## Si in Fd-3m, ordered alloy with Ga on 1 of 16 Si sites, neutral Si15Ga cell of symmetry F-43m, in tension along [111], other stresses relaxed
HSE06 on r2SCAN geometries results
remark: on a coarse k-mesh that may miss the band edges
bandgap between the highest occupied and lowest unoccupied states at the maximum of the r2SCAN stress–strain curve (zero if the guest species contributes free carriers): 0.00 eV

## reaction Al(iPr-amd)(C2H5)2* → Al(iPr-amd)(C2H5)* + C2H5* on Al/Ni-terminated NiAl(110), iPr-amd: N,N'-diisopropylacetamidinate
r2SCAN+rVV10//rev-vdW-DF2 results
remark: the same calculation in rev-vdW-DF2 missed its lab check
barrier height from the adsorbed reactant to the transition state: 0.76 eV
energy of the activated complex relative to the reactant in the gas phase: -0.23 eV

## neutral Mg atom interacting with a neutral Bi atom in vacuum, lowest electronic state found, relative to the separated-atom limit
scalar-relativistic LDA results
remark: not checked against measurements
potential energy of interaction with the atoms 0.25 Å apart: 9401.1 eV
potential energy of interaction with the atoms 0.3 Å apart: 6051.0 eV
potential energy of interaction with the atoms 0.35 Å apart: 4093.4 eV
potential energy of interaction with the atoms 0.4 Å apart: 2869.1 eV
potential energy of interaction with the atoms 0.45 Å apart: 2055.5 eV
potential energy of interaction with the atoms 0.5 Å apart: 1499.2 eV

## one tungsten atom incorporated on the ruthenium sublattice of RuAl at 1.3 Å below the aluminum-terminated (100) face
rev-vdW-DF2 results
signed vertical distance of W above the clean slab's top atoms: -1.54 Å
distance of W from the ideal lattice position: 0.29 Å
W–Ru NN distance: 2.46 Å
W–Al NN distance: 2.65 Å
AIM atomic charge q_W: -0.86 e
maximal displacement magnitude among host atoms: 0.29 Å

## gas-phase dissociative electron attachment e⁻ + Ru(iPrCp) → Ru⁻ + iPrCp
r2SCAN-D4//ωB97X-D3(BJ) results
remark: not checked against measurements; an atom's spin-orbit lowering may be too small
thermochemical threshold at 0 K: 2.27 eV

## Lu2Pd2In in P4/mbm, r2SCAN structure
PBEsol + Boltzmann transport with a constant mean free path results
remark: the same calculation in r2SCAN missed its lab check
weak-field ordinary Hall coefficient at 295 K with the magnetic field along the a axis: -0.311 ×10⁻¹⁰ m³/C
ordinary Hall coefficient R0 in the low-field limit (T = 295 K, H ∥ c, negative for electrons): -1.16 ×10⁻¹⁰ m³/C
ordinary Hall coefficient R0 in the weak-field limit at 295 K, averaged over directions (negative for electron-like carriers): -0.594 ×10⁻¹⁰ m³/C

## single H substituting for one O in amorphous In–Zn oxide of composition In:Zn = 1:1, q = +1, H–Zn = 1.60 and 1.71 Å, nearest O at 2.83 Å from H
r2SCAN meta-GGA results
remark: a learned potential made the glass; this method's wavenumbers just missed their lab check
frequency of the highest harmonic H mode: 1648 cm^-1
QTAIM charge of H: -0.40 e

## YAG (Y3Al5O12) in Ia-3d, interstitial B
DD-RSH-CAM results
remark: a lower state may be missing; a charge may not be stable; this method missed its lab check on levels
emission FWHM at 300 K for hole capture in charge state 0: 0.85 eV

## pristine Rh(111), Cl atom (bonded to 3 Rh of the surface) of the adsorbed product of the step MoCl5 → MoCl4* + Cl*, surface coverage 1.01 nm⁻²
r2SCAN on r2SCAN+rVV10 geometries results
remark: the product may have lower forms
ground-state Bader charge of Cl: -0.40 e
net Bader charge of the core-ionized chlorine atom, core-hole charge included: 0.00 e
increase in the adsorbate's Bader electron population with the core hole (an overestimate of the charge transfer): 0.68

## surface dissociation step CH3CH(CH2)CH2* + * → CH3C(CH2)CH2* + H* on Al/Ir-terminated IrAl(110)
RPBE//rev-vdW-DF2 results
barrier height from the adsorbed reactant to the transition state: 0.88 eV

## Al2BaSi2 in Pnma, #62, r2SCAN-relaxed structure, b < a < c
DFT (PBEsol) results
ballistic conductance per unit area across the (001) plane: 0.0456 ×10¹⁵ S/m²
ballistic conductance per unit area across the (100) plane: 0.0633 ×10¹⁵ S/m²
ballistic conductance per unit area across the (010) plane: 0.0956 ×10¹⁵ S/m²
ballistic conductance per unit area across the (110) plane: 0.0939 ×10¹⁵ S/m²
ballistic conductance per unit area across the (101) plane: 0.0567 ×10¹⁵ S/m²
ballistic conductance per unit area across the (011) plane: 0.0913 ×10¹⁵ S/m²

## zinc-blende SiGe, vacancy–Sn complex (VSi–SnGe), chemically ordered alloy, defect charge -2
r2SCAN meta-GGA results
remark: leaves out electrons in basins with no nucleus
Si Bader charge (mean of 3 atoms, 2.8 Å from defect centre): 0.18 e
Ge Bader charge (mean of 3 atoms, 2.8 Å from defect centre): -0.28 e
Si Bader charge (mean of 3 atoms, 4.1 Å from defect centre): 0.33 e
Ge Bader charge (mean of 2 atoms, 4.7 Å from defect centre): -0.31 e
Bader atomic charge at a single Ge site (distance to defect centre: 4.8 Å): -0.31 e
Si Bader charge (mean of 2 atoms, 4.8 Å from defect centre): 0.32 e

## 4H-polytype SiC, (000-1) surface with bilayer steps, remaining dangling bonds terminated by H, reaction Cl* + H* → HCl(g) (recombinative desorption) at an atom of a step's edge and the lower terrace's nearest (Si-Cl and C-H), A = 2.62 nm² per surface cell
transition-state theory on HSE06-D3(BJ)//r2SCAN+rVV10 results
remark: r2SCAN+rVV10 missed its lab check on barriers; the products lie above the transition state; the saddle may be that of another motion
log k (base 10, s⁻¹), 1100 °C: -0.2
log k (base 10, s⁻¹), 1350 °C: 2.2
log k (base 10, s⁻¹), 1600 °C: 4.0

## parallel heterobilayer of PtSe2 on ZrS2 with AbC AbC stacking, stacking listed bottom to top, anions in uppercase, layers strained to a common in-plane lattice constant
rev-vdW-DF2 results
remark: not checked against measurements; sensitive to the choice of valence shells
d_int (distance between the layers' facing atomic planes): 2.879 Å

## low-density a-InGaZnO4 (ρ = 5.53 g/cm³), Zn atom (neighbours O at 1.96, 1.97, 2.02 and 2.09 Å; nearest metal Ga at 3.11 Å), quenched sample no. 7, free of defects
r2SCAN ΔSCF results
remark: not checked against measurements; a learned potential made the glass
Zn 2p chemical shift in binding energy, referenced to the average of all Zn sites in the defect-free film: 0.07 eV

## Hf-alloyed BaTiO3 perovskite with 2 Hf on the Ti sublattice per 8 formula units, Cm structure, one quasi-random supercell, no external stress, pseudo-cubic axes a, b, c from shortest to longest
DFT (PBEsol) results
remark: not checked against measurements; the cell is polar, so this may be a frozen ferroelectric's response; includes local shifts around the defects
polarization P from ionic displacements and formal charges: 20.9 μC/cm²